{"compound": "IrBr3", "space_group": "C2/m", "method": "rev-vdW-DF2", "remark": "has imaginary modes", "minimum Br-Br distance [Å]": 3.379, "minimum Br-Ir distance [Å]": 2.503}